Relaxed structures from a DFT study of a neutral O atom on As's site in clean GaAs(001)-c(4×4)β

They can include metastable forms and reference structures, such as a clean host or a free molecule. Learned potentials proposed many of the starting structures, and made any amorphous part.

A slab (As61Ga48H12O, net moment 1 μB), relaxed in r2SCAN+rVV10 with the first 28 atoms held:
122
Lattice="11.2954 0 0 0 11.2954 0 0 0 32.5" pbc="T T F"
H 3.413 0.589 6
H 9.061 0.589 6
H 5.058 2.235 6
H 10.706 2.235 6
H 0.589 3.413 6
H 6.237 3.413 6
H 3.413 6.237 6
H 9.061 6.237 6
H 5.058 7.882 6
H 10.706 7.882 6
H 0.589 9.061 6
H 6.237 9.061 6
As 4.236 1.412 6.994
As 9.883 1.412 6.994
As 1.412 4.236 6.994
As 7.06 4.236 6.994
As 4.236 7.06 6.994
As 9.883 7.06 6.994
As 1.412 9.883 6.994
As 7.06 9.883 6.994
Ga 0 0 8.406
Ga 5.648 0 8.406
Ga 2.824 2.824 8.406
Ga 8.472 2.824 8.406
Ga 0 5.648 8.406
Ga 5.648 5.648 8.406
Ga 2.824 8.472 8.406
Ga 8.472 8.472 8.406
As 1.423 1.374 9.806
As 7.069 1.372 9.841
As 9.845 4.246 9.806
As 4.199 4.25 9.817
As 1.421 7.023 9.842
As 7.071 7.021 9.805
As 4.196 9.896 9.807
As 9.841 9.893 9.818
Ga 5.611 2.816 11.219
Ga 11.259 2.785 11.177
Ga 8.399 5.571 11.243
Ga 5.608 8.437 11.177
Ga 11.226 8.431 11.22
Ga 2.747 11.223 11.245
Ga 2.78 5.579 11.286
Ga 8.393 11.19 11.287
As 4.19 1.364 12.598
As 9.836 1.372 12.597
As 1.341 4.171 12.641
As 4.254 7.024 12.647
As 9.772 7.009 12.649
As 1.347 9.817 12.643
As 6.998 4.234 12.692
As 6.984 9.753 12.692
Ga 2.796 2.783 14.014
Ga 8.433 2.783 14.017
Ga 11.215 5.597 14.017
Ga 2.796 8.419 14.019
Ga 5.577 11.233 14.018
Ga 11.212 11.233 14.014
Ga 5.758 5.776 14.178
Ga 8.251 8.236 14.179
As 1.359 1.357 15.42
As 7.008 1.358 15.391
As 4.232 4.244 15.39
As 9.767 4.246 15.443
As 1.36 7.005 15.392
O 7.011 6.999 15.408
As 4.233 9.78 15.446
As 9.767 9.779 15.39
Ga 8.231 5.779 16.668
Ga 5.769 8.242 16.672
Ga 5.584 2.773 16.778
Ga 11.224 2.792 16.831
Ga 2.76 5.582 16.788
Ga 11.245 8.434 16.779
Ga 2.781 11.225 16.84
Ga 8.421 11.243 16.787
As 6.972 4.218 18.146
As 4.206 6.98 18.148
As 9.797 7.04 18.142
As 9.828 1.333 18.209
As 4.179 1.392 18.209
As 1.381 4.182 18.216
As 1.324 9.833 18.216
As 7.029 9.801 18.152
Ga 8.41 2.789 19.552
Ga 5.5 5.51 19.597
Ga 11.221 5.603 19.554
Ga 2.78 8.415 19.557
Ga 8.504 8.507 19.597
Ga 5.593 11.232 19.555
Ga 2.765 2.768 19.674
Ga 11.239 11.249 19.674
As 7.002 7.008 20.784
As 9.886 4.125 20.936
As 4.116 9.894 20.937
As 7.002 1.363 20.999
As 1.352 7.008 21.002
As 1.355 1.36 21.066
As 4.141 4.149 21.173
As 9.861 9.869 21.173
Ga 8.409 5.599 22.114
Ga 5.594 8.417 22.113
Ga 8.509 0.169 22.532
Ga 5.493 2.554 22.533
Ga 11.24 2.771 22.499
Ga 2.546 5.499 22.533
Ga 0.161 8.517 22.534
Ga 2.763 11.246 22.501
As 7.06 4.304 23.645
As 9.706 6.949 23.644
As 4.296 7.068 23.643
As 6.942 9.714 23.644
As 4.095 1.269 24.084
As 9.907 1.454 24.083
As 1.261 4.102 24.085
As 1.447 9.913 24.086
As 6.092 6.1 25.087
As 7.91 7.918 25.086
As 8.792 3.387 25.165
As 10.624 5.219 25.165
As 3.38 8.798 25.166
As 5.211 10.631 25.164

A slab (As61Ga48H12O, net moment 1 μB), relaxed in r2SCAN+rVV10 with the first 28 atoms held:
122
Lattice="11.2954 0 0 0 11.2954 0 0 0 32.5" pbc="T T F"
H 3.413 0.589 6
H 9.061 0.589 6
H 5.058 2.235 6
H 10.706 2.235 6
H 0.589 3.413 6
H 6.237 3.413 6
H 3.413 6.237 6
H 9.061 6.237 6
H 5.058 7.882 6
H 10.706 7.882 6
H 0.589 9.061 6
H 6.237 9.061 6
As 4.236 1.412 6.994
As 9.883 1.412 6.994
As 1.412 4.236 6.994
As 7.06 4.236 6.994
As 4.236 7.06 6.994
As 9.883 7.06 6.994
As 1.412 9.883 6.994
As 7.06 9.883 6.994
Ga 0 0 8.406
Ga 5.648 0 8.406
Ga 2.824 2.824 8.406
Ga 8.472 2.824 8.406
Ga 0 5.648 8.406
Ga 5.648 5.648 8.406
Ga 2.824 8.472 8.406
Ga 8.472 8.472 8.406
As 1.42 1.376 9.807
As 7.072 1.357 9.841
As 9.849 4.243 9.799
As 4.199 4.252 9.817
As 1.437 7.02 9.84
As 7.064 7.028 9.807
As 4.186 9.906 9.81
As 9.839 9.894 9.818
Ga 5.603 2.794 11.199
Ga 11.258 2.787 11.18
Ga 8.402 5.568 11.225
Ga 5.597 8.448 11.179
Ga 11.248 8.44 11.2
Ga 2.8 5.591 11.302
Ga 2.738 11.233 11.257
Ga 8.382 11.171 11.302
As 4.183 1.372 12.61
As 9.828 1.367 12.593
As 1.345 4.181 12.637
As 7.006 4.196 12.642
As 9.81 7.002 12.599
As 4.272 7.042 12.68
As 6.965 9.738 12.723
As 1.34 9.824 12.654
Ga 2.8 2.815 14.026
Ga 8.426 2.777 14.01
Ga 11.22 5.606 14.01
Ga 2.789 8.44 14.047
Ga 5.557 11.241 14.046
Ga 11.183 11.23 14.026
Ga 5.836 5.751 14.127
Ga 8.279 8.165 14.124
O 7.308 6.709 15.071
As 1.311 1.407 15.419
As 6.973 1.393 15.402
As 9.772 4.241 15.423
As 4.233 4.311 15.396
As 1.325 7.04 15.403
As 9.704 9.78 15.395
As 4.145 9.868 15.486
Ga 8.228 5.782 16.574
Ga 5.542 2.814 16.79
Ga 11.192 2.824 16.845
Ga 2.731 5.635 16.802
Ga 11.204 8.476 16.791
Ga 8.369 11.272 16.801
Ga 2.703 0.008 16.864
Ga 5.589 8.421 16.865
As 6.917 4.305 18.12
As 9.71 7.095 18.115
As 9.768 1.387 18.217
As 4.115 1.463 18.229
As 1.328 4.242 18.224
As 4.074 7.052 18.241
As 1.253 9.897 18.236
As 6.957 9.932 18.244
Ga 8.346 2.868 19.543
Ga 11.142 5.667 19.545
Ga 5.521 0.053 19.626
Ga 5.442 5.579 19.608
Ga 2.663 8.488 19.629
Ga 8.434 8.566 19.608
Ga 11.169 0.017 19.695
Ga 2.702 2.839 19.695
As 6.939 7.072 20.803
As 9.82 4.19 20.942
As 6.938 1.478 21.038
As 1.237 7.073 21.041
As 4.041 9.97 20.97
As 1.291 1.424 21.083
As 4.081 4.22 21.191
As 9.791 9.93 21.191
Ga 8.346 5.663 22.131
Ga 5.525 8.487 22.127
Ga 2.692 0.022 22.534
Ga 8.442 0.242 22.543
Ga 11.173 2.838 22.508
Ga 2.473 5.568 22.544
Ga 5.424 2.644 22.577
Ga 0.071 8.587 22.578
As 6.993 4.381 23.674
As 9.629 7.017 23.673
As 4.222 7.14 23.656
As 6.871 9.789 23.657
As 4.026 1.341 24.116
As 9.842 1.525 24.097
As 1.191 4.168 24.099
As 1.375 9.985 24.118
As 6.017 6.177 25.109
As 7.833 7.993 25.108
As 8.727 3.452 25.188
As 10.558 5.283 25.187
As 3.31 8.867 25.187
As 5.143 10.7 25.186

A slab (As61Ga48H12O, net moment 1 μB), relaxed in r2SCAN+rVV10 with the first 28 atoms held:
122
Lattice="11.2954 0 0 0 11.2954 0 0 0 32.5" pbc="T T F"
H 3.413 0.589 6
H 9.061 0.589 6
H 5.058 2.235 6
H 10.706 2.235 6
H 0.589 3.413 6
H 6.237 3.413 6
H 3.413 6.237 6
H 9.061 6.237 6
H 5.058 7.882 6
H 10.706 7.882 6
H 0.589 9.061 6
H 6.237 9.061 6
As 4.236 1.412 6.994
As 9.883 1.412 6.994
As 1.412 4.236 6.994
As 7.06 4.236 6.994
As 4.236 7.06 6.994
As 9.883 7.06 6.994
As 1.412 9.883 6.994
As 7.06 9.883 6.994
Ga 0 0 8.406
Ga 5.648 0 8.406
Ga 2.824 2.824 8.406
Ga 8.472 2.824 8.406
Ga 0 5.648 8.406
Ga 5.648 5.648 8.406
Ga 2.824 8.472 8.406
Ga 8.472 8.472 8.406
As 1.427 1.375 9.811
As 7.071 1.373 9.812
As 4.197 4.246 9.813
As 9.844 4.245 9.837
As 1.424 7.02 9.812
As 7.069 7.017 9.81
As 4.199 9.892 9.837
As 9.846 9.895 9.811
Ga 5.613 2.783 11.19
Ga 11.29 2.789 11.21
Ga 5.607 8.398 11.209
Ga 11.258 8.434 11.185
Ga 2.746 5.575 11.257
Ga 8.363 5.569 11.275
Ga 8.398 11.22 11.252
Ga 2.756 11.253 11.275
As 9.844 1.376 12.596
As 9.832 7.005 12.593
As 1.357 9.821 12.64
As 6.986 9.807 12.638
As 4.192 1.42 12.651
As 1.401 4.165 12.696
As 6.936 4.173 12.694
As 4.197 6.954 12.653
Ga 8.428 2.773 14.015
Ga 11.23 5.597 14.015
Ga 2.792 8.409 14.016
Ga 8.399 8.379 14.012
Ga 5.583 11.243 14.017
Ga 11.264 11.279 14.01
Ga 2.94 2.92 14.182
Ga 5.422 5.436 14.19
As 1.415 1.404 15.42
As 6.959 1.407 15.391
O 4.183 4.184 15.384
As 9.826 4.188 15.444
As 1.418 6.947 15.39
As 6.959 6.949 15.424
As 4.185 9.828 15.444
As 9.828 9.831 15.382
Ga 5.421 2.928 16.6
Ga 2.935 5.413 16.602
Ga 11.259 2.764 16.833
Ga 5.613 8.403 16.843
Ga 11.276 8.405 16.764
Ga 2.761 11.247 16.843
Ga 8.404 11.267 16.773
Ga 8.4 5.602 16.852
As 4.181 1.451 18.149
As 6.914 4.146 18.142
As 1.459 4.176 18.15
As 4.155 6.914 18.135
As 9.832 1.325 18.202
As 9.871 7.034 18.194
As 1.325 9.823 18.21
As 7.037 9.864 18.202
Ga 5.606 0.014 19.548
Ga 8.377 2.74 19.546
Ga 0.02 5.603 19.544
Ga 2.748 8.369 19.546
Ga 5.513 5.511 19.594
Ga 8.512 8.504 19.598
Ga 2.773 2.766 19.66
Ga 11.238 11.236 19.666
As 7.012 7.006 20.778
As 9.902 4.115 20.869
As 4.12 9.895 20.872
As 1.36 1.354 21.044
As 7.005 1.366 21.044
As 1.372 6.998 21.043
As 4.15 4.146 21.168
As 9.867 9.863 21.176
Ga 8.443 5.591 22.082
Ga 5.597 8.437 22.082
Ga 8.519 0.152 22.547
Ga 5.495 2.572 22.55
Ga 11.234 2.768 22.462
Ga 0.158 8.514 22.545
Ga 2.773 11.228 22.463
Ga 2.576 5.488 22.551
As 7.084 4.307 23.625
As 9.717 6.94 23.634
As 4.312 7.078 23.625
As 6.945 9.711 23.635
As 4.084 1.256 24.064
As 9.927 1.455 24.07
As 1.261 4.079 24.066
As 1.46 9.921 24.071
As 6.108 6.102 25.065
As 7.917 7.911 25.072
As 8.804 3.381 25.156
As 10.638 5.208 25.157
As 3.387 8.798 25.156
As 5.213 10.633 25.156

A slab (As61Ga48H12O, net moment 1 μB), relaxed in r2SCAN+rVV10 with the first 28 atoms held:
122
Lattice="11.2954 0 0 0 11.2954 0 0 0 32.5" pbc="T T F"
H 3.413 0.589 6
H 9.061 0.589 6
H 5.058 2.235 6
H 10.706 2.235 6
H 0.589 3.413 6
H 6.237 3.413 6
H 3.413 6.237 6
H 9.061 6.237 6
H 5.058 7.882 6
H 10.706 7.882 6
H 0.589 9.061 6
H 6.237 9.061 6
As 4.236 1.412 6.994
As 9.883 1.412 6.994
As 1.412 4.236 6.994
As 7.06 4.236 6.994
As 4.236 7.06 6.994
As 9.883 7.06 6.994
As 1.412 9.883 6.994
As 7.06 9.883 6.994
Ga 0 0 8.406
Ga 5.648 0 8.406
Ga 2.824 2.824 8.406
Ga 8.472 2.824 8.406
Ga 0 5.648 8.406
Ga 5.648 5.648 8.406
Ga 2.824 8.472 8.406
Ga 8.472 8.472 8.406
As 1.43 1.375 9.81
As 7.08 1.365 9.815
As 4.203 4.241 9.815
As 9.829 4.249 9.836
As 1.42 7.024 9.805
As 7.07 7.014 9.809
As 4.196 9.908 9.835
As 9.848 9.892 9.812
Ga 5.624 2.773 11.192
Ga 11.271 2.782 11.189
Ga 2.742 5.579 11.24
Ga 5.615 8.418 11.187
Ga 11.259 8.434 11.188
Ga 8.343 5.557 11.292
Ga 8.408 11.212 11.264
Ga 2.769 11.275 11.294
As 9.855 1.37 12.603
As 4.189 6.991 12.604
As 9.827 6.997 12.588
As 1.367 9.826 12.635
As 6.993 9.798 12.644
As 4.212 1.439 12.686
As 1.365 4.173 12.651
As 6.92 4.152 12.727
Ga 8.439 2.751 14.04
Ga 11.223 5.59 14.009
Ga 8.395 8.349 14.022
Ga 2.801 8.416 14.009
Ga 5.606 11.233 14.041
Ga 0.001 11.284 14.021
Ga 2.922 3 14.139
Ga 5.348 5.459 14.139
O 3.867 4.499 15.055
As 7.063 1.304 15.423
As 1.481 1.408 15.427
As 6.957 6.885 15.429
As 1.406 6.96 15.368
As 9.878 9.783 15.379
As 9.859 4.155 15.453
As 4.218 9.796 15.453
Ga 2.919 5.427 16.524
Ga 5.594 2.751 16.737
Ga 0.002 2.724 16.844
Ga 0.008 8.377 16.781
Ga 8.489 11.184 16.801
Ga 8.424 5.547 16.866
Ga 5.654 8.365 16.852
Ga 2.814 11.221 16.858
As 1.537 4.123 18.126
As 4.21 6.834 18.108
As 4.258 1.337 18.227
As 9.9 1.265 18.225
As 7.029 4.064 18.22
As 9.917 6.975 18.201
As 1.382 9.775 18.217
As 7.097 9.797 18.223
Ga 0.091 5.54 19.535
Ga 2.809 8.293 19.532
Ga 8.483 2.674 19.613
Ga 5.569 5.437 19.595
Ga 8.568 8.435 19.619
Ga 5.673 11.205 19.612
Ga 2.842 2.709 19.666
Ga 0.012 11.18 19.688
As 7.067 6.931 20.79
As 10.01 4.055 20.91
As 4.179 9.785 20.903
As 1.434 6.934 21.045
As 1.431 1.298 21.064
As 7.079 1.29 21.077
As 4.21 4.084 21.184
As 9.93 9.801 21.191
Ga 8.51 5.52 22.089
Ga 5.662 8.345 22.117
Ga 0.03 2.705 22.507
Ga 2.838 11.15 22.472
Ga 8.59 0.082 22.581
Ga 5.559 2.503 22.564
Ga 2.636 5.427 22.563
Ga 0.222 8.446 22.551
As 7.153 4.236 23.637
As 9.777 6.874 23.645
As 4.377 6.997 23.66
As 7.011 9.636 23.658
As 4.152 1.176 24.073
As 9.999 1.392 24.102
As 1.338 4.032 24.107
As 1.524 9.846 24.085
As 6.181 6.02 25.09
As 7.986 7.839 25.094
As 8.87 3.317 25.176
As 10.699 5.151 25.175
As 3.449 8.729 25.177
As 5.279 10.561 25.176

A slab (As61Ga48H12O), relaxed in r2SCAN+rVV10 with the first 28 atoms held:
122
Lattice="11.2954 0 0 0 11.2954 0 0 0 32.5" pbc="T T F"
H 3.413 0.589 6
H 9.061 0.589 6
H 5.058 2.235 6
H 10.706 2.235 6
H 0.589 3.413 6
H 6.237 3.413 6
H 3.413 6.237 6
H 9.061 6.237 6
H 5.058 7.882 6
H 10.706 7.882 6
H 0.589 9.061 6
H 6.237 9.061 6
As 4.236 1.412 6.994
As 9.883 1.412 6.994
As 1.412 4.236 6.994
As 7.06 4.236 6.994
As 4.236 7.06 6.994
As 9.883 7.06 6.994
As 1.412 9.883 6.994
As 7.06 9.883 6.994
Ga 0 0 8.406
Ga 5.648 0 8.406
Ga 2.824 2.824 8.406
Ga 8.472 2.824 8.406
Ga 0 5.648 8.406
Ga 5.648 5.648 8.406
Ga 2.824 8.472 8.406
Ga 8.472 8.472 8.406
As 1.423 1.374 9.809
As 7.074 1.375 9.816
As 4.197 4.244 9.843
As 9.845 4.247 9.806
As 1.42 7.018 9.817
As 7.071 7.021 9.807
As 4.197 9.895 9.804
As 9.847 9.892 9.843
Ga 5.641 2.785 11.222
Ga 11.259 2.786 11.182
Ga 8.395 5.575 11.245
Ga 5.609 8.436 11.174
Ga 11.257 8.401 11.222
Ga 2.751 11.218 11.244
Ga 2.719 5.571 11.285
Ga 8.401 11.252 11.285
As 4.191 1.361 12.6
As 9.841 1.433 12.65
As 4.194 7.017 12.595
As 1.351 9.815 12.645
As 6.991 9.815 12.64
As 1.279 4.167 12.694
As 7.061 4.171 12.695
As 9.836 6.945 12.653
Ga 2.765 2.756 14.009
Ga 5.601 5.608 14.008
Ga 2.768 8.389 14.024
Ga 8.422 8.396 14.009
Ga 5.604 11.262 14.023
Ga 11.241 11.263 14.01
Ga 8.598 2.934 14.194
Ga 11.059 5.428 14.196
As 1.305 1.412 15.425
As 7.063 1.407 15.395
As 4.18 4.186 15.39
O 9.827 4.18 15.436
As 1.308 6.949 15.395
As 7.068 6.945 15.425
As 4.182 9.829 15.444
As 9.826 9.832 15.39
Ga 11.075 2.935 16.676
Ga 8.584 5.424 16.679
Ga 5.592 2.761 16.779
Ga 2.756 5.585 16.787
Ga 5.632 8.383 16.839
Ga 11.256 8.425 16.779
Ga 8.418 11.247 16.788
Ga 2.738 11.267 16.842
As 7.043 4.141 18.149
As 9.87 6.97 18.144
As 4.177 1.393 18.212
As 9.823 1.388 18.156
As 1.322 4.186 18.16
As 4.153 6.979 18.202
As 1.323 9.834 18.219
As 7.03 9.856 18.209
Ga 8.407 2.738 19.602
Ga 2.728 2.768 19.632
Ga 5.552 5.511 19.558
Ga 11.269 5.606 19.602
Ga 2.747 8.414 19.601
Ga 8.501 8.456 19.559
Ga 5.593 11.266 19.601
Ga 11.239 11.283 19.634
As 7.011 6.999 20.788
As 9.895 4.116 20.946
As 4.113 9.897 20.951
As 1.351 1.364 21.057
As 7.001 1.355 21.059
As 4.144 4.149 21.12
As 1.359 7.009 21.059
As 9.861 9.866 21.122
Ga 8.417 5.591 22.12
Ga 5.597 8.414 22.111
Ga 8.523 0.133 22.542
Ga 5.472 2.575 22.538
Ga 11.245 2.766 22.506
Ga 2.581 5.486 22.542
Ga 0.14 8.538 22.539
Ga 2.756 11.252 22.503
As 7.054 4.307 23.65
As 9.703 6.955 23.648
As 4.308 7.064 23.648
As 6.946 9.703 23.65
As 4.085 1.275 24.089
As 9.917 1.442 24.088
As 1.274 4.093 24.089
As 1.44 9.923 24.09
As 6.095 6.1 25.098
As 7.91 7.915 25.099
As 8.802 3.381 25.161
As 10.629 5.208 25.161
As 3.377 8.803 25.161
As 5.206 10.633 25.161

A slab (As61Ga48H12O, net moment 1 μB), relaxed in r2SCAN+rVV10 with the first 28 atoms held:
122
Lattice="11.2954 0 0 0 11.2954 0 0 0 32.5" pbc="T T F"
H 3.413 0.589 6
H 9.061 0.589 6
H 5.058 2.235 6
H 10.706 2.235 6
H 0.589 3.413 6
H 6.237 3.413 6
H 3.413 6.237 6
H 9.061 6.237 6
H 5.058 7.882 6
H 10.706 7.882 6
H 0.589 9.061 6
H 6.237 9.061 6
As 4.236 1.412 6.994
As 9.883 1.412 6.994
As 1.412 4.236 6.994
As 7.06 4.236 6.994
As 4.236 7.06 6.994
As 9.883 7.06 6.994
As 1.412 9.883 6.994
As 7.06 9.883 6.994
Ga 0 0 8.406
Ga 5.648 0 8.406
Ga 2.824 2.824 8.406
Ga 8.472 2.824 8.406
Ga 0 5.648 8.406
Ga 5.648 5.648 8.406
Ga 2.824 8.472 8.406
Ga 8.472 8.472 8.406
As 1.433 1.364 9.812
As 7.076 1.375 9.815
As 4.181 4.248 9.842
As 9.852 4.24 9.808
As 1.422 7.014 9.815
As 7.067 7.025 9.799
As 4.2 9.892 9.805
As 9.844 9.908 9.841
Ga 5.621 2.778 11.199
Ga 11.271 2.774 11.184
Ga 8.392 5.578 11.227
Ga 5.61 8.434 11.178
Ga 11.265 8.421 11.2
Ga 2.697 5.559 11.302
Ga 2.761 11.209 11.257
Ga 8.414 11.275 11.302
As 4.202 1.355 12.609
As 7.02 4.18 12.643
As 4.188 7.007 12.589
As 9.827 6.986 12.599
As 7.002 9.82 12.634
As 9.862 1.45 12.683
As 1.264 4.146 12.727
As 1.357 9.806 12.653
Ga 2.777 2.735 14.037
Ga 5.593 5.601 14.002
Ga 2.765 8.36 14.034
Ga 8.43 8.403 14.002
Ga 5.637 11.265 14.035
Ga 11.262 11.253 14.038
Ga 8.574 3.019 14.139
Ga 10.983 5.456 14.135
O 9.525 4.491 15.086
As 7.133 1.408 15.398
As 4.218 4.15 15.402
As 1.309 6.882 15.398
As 7.058 6.955 15.402
As 4.234 9.779 15.442
As 9.863 9.795 15.402
As 1.405 1.312 15.461
Ga 8.581 5.429 16.571
Ga 5.638 2.719 16.793
Ga 11.267 2.741 16.849
Ga 2.784 5.529 16.802
Ga 0.004 8.38 16.793
Ga 8.475 11.22 16.804
Ga 5.663 8.352 16.854
Ga 2.822 11.184 16.866
As 7.134 4.091 18.121
As 9.921 6.881 18.116
As 4.251 1.327 18.232
As 9.906 1.256 18.246
As 1.454 4.103 18.248
As 4.207 6.917 18.208
As 1.39 9.76 18.239
As 7.092 9.802 18.216
Ga 5.633 5.446 19.549
Ga 8.483 2.679 19.603
Ga 0.034 5.53 19.602
Ga 2.811 8.341 19.624
Ga 8.566 8.376 19.55
Ga 5.666 11.202 19.624
Ga 2.849 2.696 19.701
Ga 0.017 11.162 19.703
As 7.077 6.933 20.799
As 9.961 4.05 20.958
As 4.179 9.831 20.969
As 1.431 1.284 21.085
As 7.076 1.298 21.073
As 1.418 6.934 21.073
As 4.26 4.085 21.161
As 9.925 9.749 21.164
Ga 8.486 5.523 22.136
Ga 5.664 8.347 22.127
Ga 8.595 0.059 22.549
Ga 0.022 2.695 22.513
Ga 2.656 5.414 22.548
Ga 2.83 11.179 22.537
Ga 5.564 2.5 22.58
Ga 0.215 8.445 22.58
As 7.141 4.233 23.678
As 9.777 6.869 23.677
As 4.379 6.993 23.665
As 7.018 9.631 23.667
As 4.163 1.2 24.121
As 9.997 1.362 24.094
As 1.354 4.013 24.096
As 1.515 9.846 24.122
As 6.168 6.027 25.119
As 7.983 7.841 25.12
As 8.882 3.295 25.182
As 10.714 5.127 25.182
As 3.454 8.723 25.188
As 5.286 10.557 25.187

A slab (As61Ga48H12O, net moment 1 μB), relaxed in r2SCAN+rVV10 with the first 28 atoms held:
122
Lattice="11.2954 0 0 0 11.2954 0 0 0 32.5" pbc="T T F"
H 3.413 0.589 6
H 9.061 0.589 6
H 5.058 2.235 6
H 10.706 2.235 6
H 0.589 3.413 6
H 6.237 3.413 6
H 3.413 6.237 6
H 9.061 6.237 6
H 5.058 7.882 6
H 10.706 7.882 6
H 0.589 9.061 6
H 6.237 9.061 6
As 4.236 1.412 6.994
As 9.883 1.412 6.994
As 1.412 4.236 6.994
As 7.06 4.236 6.994
As 4.236 7.06 6.994
As 9.883 7.06 6.994
As 1.412 9.883 6.994
As 7.06 9.883 6.994
Ga 0 0 8.406
Ga 5.648 0 8.406
Ga 2.824 2.824 8.406
Ga 8.472 2.824 8.406
Ga 0 5.648 8.406
Ga 5.648 5.648 8.406
Ga 2.824 8.472 8.406
Ga 8.472 8.472 8.406
As 1.421 1.375 9.838
As 7.071 1.373 9.811
As 4.197 4.247 9.814
As 9.841 4.245 9.81
As 1.423 7.021 9.809
As 7.069 7.02 9.837
As 4.199 9.899 9.809
As 9.844 9.895 9.814
Ga 5.609 2.787 11.19
Ga 11.222 2.784 11.21
Ga 11.26 8.432 11.185
Ga 5.612 8.468 11.208
Ga 8.392 5.539 11.275
Ga 2.746 5.575 11.252
Ga 2.782 11.225 11.276
Ga 8.398 11.22 11.256
As 1.333 4.166 12.641
As 4.198 7.023 12.593
As 9.829 7.008 12.592
As 1.354 9.822 12.64
As 4.247 1.364 12.65
As 9.778 1.373 12.653
As 6.997 4.11 12.695
As 6.985 9.877 12.695
Ga 2.777 2.76 14.009
Ga 5.59 5.602 14.008
Ga 11.195 5.575 14.02
Ga 2.814 8.44 14.019
Ga 8.421 8.414 14.007
Ga 11.233 11.256 14.008
Ga 5.742 0.115 14.192
Ga 8.266 2.603 14.194
As 1.36 1.357 15.422
O 7.008 1.356 15.385
As 4.231 4.135 15.39
As 9.77 4.138 15.444
As 1.359 7.004 15.385
As 7.008 7.005 15.424
As 4.23 9.884 15.444
As 9.77 9.889 15.388
Ga 8.252 0.126 16.603
Ga 5.751 2.597 16.603
Ga 11.241 2.771 16.834
Ga 2.777 5.563 16.775
Ga 8.404 5.597 16.85
Ga 5.602 8.418 16.84
Ga 11.228 8.453 16.765
Ga 2.765 11.244 16.844
As 9.764 1.332 18.145
As 4.241 1.391 18.148
As 6.978 4.084 18.142
As 7.025 9.931 18.138
As 1.389 4.182 18.21
As 4.145 6.979 18.194
As 9.863 7.039 18.194
As 1.318 9.831 18.21
Ga 5.503 5.472 19.548
Ga 8.502 8.546 19.546
Ga 8.413 2.746 19.591
Ga 2.805 2.772 19.625
Ga 11.269 5.607 19.594
Ga 2.736 8.408 19.594
Ga 11.197 11.244 19.623
Ga 5.592 11.269 19.591
As 7.003 7.009 20.713
As 9.894 4.121 20.933
As 4.11 9.895 20.933
As 1.354 1.359 20.996
As 7.003 1.359 21.052
As 1.355 7.007 21.06
As 4.152 4.144 21.156
As 9.852 9.873 21.156
Ga 8.41 5.617 22.079
Ga 5.595 8.4 22.079
Ga 8.516 0.15 22.549
Ga 5.489 2.57 22.547
Ga 11.262 2.761 22.473
Ga 2.572 5.485 22.546
Ga 0.137 8.53 22.544
Ga 2.742 11.254 22.472
As 7.066 4.319 23.622
As 9.697 6.952 23.632
As 4.307 7.064 23.632
As 6.938 9.698 23.623
As 4.07 1.274 24.07
As 9.933 1.448 24.071
As 1.275 4.08 24.078
As 1.435 9.934 24.077
As 8.803 3.384 25.136
As 10.631 5.21 25.141
As 6.099 6.101 25.082
As 7.906 7.916 25.082
As 3.373 8.806 25.141
As 5.2 10.633 25.135
